DFT results

Ge1 In2 Pd1 S4 in P1; r2SCAN; ρ 5.09 g/cm³; E$_{hull}$ (compound itself excluded from the hull) 91 meV/atom; cohesive energy 3.65 eV per atom